Calculated properties

trigonal Ca3Bi2 (P-3m1, trigonal), temperature: 300 | Boltzmann equation in r²SCAN | isotropic average of the lattice thermal conductivity tensor at 300 K (Boltzmann transport, r2SCAN meta-GGA) 1.85 W/m·K
Ti6RuBi2 (P-62m) | DFT (r2SCAN) | ΔHf -0.24 eV/atom
K2LiGaBi2 (Ibam) | hybrid DFT (HSE06) | calculated band gap Eg 0.61 eV
rhombohedral ScHf3Ti2C (R3m, rhombohedral) | DFT (PBEsol) | Allen–Dynes logarithmic average frequency 15.6 meV | clean-limit London penetration depth 82 nm | intrinsic coherence length ξ0 574 nm | twice the first moment of the Eliashberg function α²F(ω) 212 meV²
monoclinic Cs3LiAuI5 (Cm, monoclinic) | a learned potential, on a structure that the potential relaxed and DFT didn't | mean atomic volume of the structure optimised with a machine-learned potential and not with DFT 40.16 Å^3/atom | MLIP formation energy (MLIP-relaxed structure, no DFT relaxation) -1.317 eV/atom | ML-potential decomposition energy (negative if stable, structure relaxed by the potential and not by DFT) 58 meV per atom
fcc ScH2 | DFT (r2SCAN) | ρ(300 K) 14.8 μΩ-cm
Y3Rh3Ga8 (Immm) | DFT (r2SCAN) | current spin polarization P (majority minus minority) 0.0 % | ħω_p (minimum over directions) 2.27 eV | maximum directional plasma frequency ωp,max 3.49 eV | bulk resistivity times mean free path, ρ0λ 20.7 10⁻¹⁶ Ω m² | (ρλ)_min (best transport axis) 16.6 10⁻¹⁶ Ω m² | ρλ along the worst axis 30.8 10⁻¹⁶ Ω m²
hexagonal Dy3CuSiSe7 (P63, hexagonal) | r²SCAN+rVV10 | ΔHf -1.56 eV/atom
tetragonal Nb5Si3 (I4/mcm, tetragonal) | DFT (r2SCAN) | square root of the Fermi-surface average of v_F² 4.73 10⁵ m/s
orthorhombic KGeTe (Cmcm, orthorhombic) | DFT (PBEsol) | ΔHf -0.36 eV/atom
BaCuAs (P63/mmc) | hybrid DFT (HSE06) | calculated band gap Eg 0.39 eV
rhombohedral SrY3Pt2As4 (R3m, rhombohedral) | DFT (r2SCAN) | ρ 7.43 g/cm3 | signed distance to the hull of all other phases (positive above) 33 meV per atom | cohesion energy 5.16 eV/atom | electronic density of states at the Fermi level N(EF) 0.14 per eV per atom
rhombohedral Na3Cu3N2 (R32, rhombohedral) | DFT (r2SCAN) | ΔHf 0.01 eV/atom
tetragonal Pm2Pt4P3 (I-4m2, tetragonal) | DFT (r2SCAN) | ρ 11.81 g/cm3 | signed distance to the hull of all other phases (positive above) -6 meV per atom | electronic density of states at the Fermi level N(EF) 0.23 per eV per atom
chalcopyrite AgFeSe2 | hybrid DFT (HSE06) | calculated min. direct gap 1.79 eV
CaIn2Te3 (Immm) | r²SCAN+rVV10 | net spin moment 0.00 μB per atom
tetragonal ReGaSi (P4/nmm, tetragonal) | DFT (r2SCAN) | net spin moment 0.00 μB per atom
tetragonal Li6PbSi (P4/mmm, tetragonal), compare: mixture | DFT (LDA) | V0 (LDA) 15.21 Å^3/atom | LDA formation energy -0.329 eV/atom
IrSb (P63/mmc), compare: mixture | DFT (PBEsol) | PBEsol equilibrium volume 19.30 Å^3/atom | energy of formation ΔEf (GGA-PBEsol) -0.171 eV/atom
rhombohedral KOCN (R3m, rhombohedral) | B3LYP | ΔHf -1.08 eV/atom
GaSiS (R-3m) | DFT (r2SCAN) | ρ 3.26 g/cm3 | signed distance to the hull of all other phases (positive above) 25 meV per atom | cohesion energy 3.98 eV/atom
orthorhombic Rb2MoSe4 (Pnma, orthorhombic) | DFT (r2SCAN) | high-frequency dielectric constant 5.00
trigonal Li2ThN2 (P-3m1, trigonal), temperature: 300, carriers: holes, doping: 19 | AMSET in r²SCAN with spin-orbit coupling | μp at 300 K from AMSET 53 cm²/(V s) | AMSET-predicted Seebeck coefficient α at nh = 10¹⁹ cm⁻³ and T = 300 K 307 uV/K | AMSET power factor S²σ at optimal hole doping at 300 K 24.9 μW/(cm K²)
L12 MgAl3 | isotropic Eliashberg theory in PBEsol | superconducting critical temperature Tc from the isotropic Eliashberg equations 0.4 K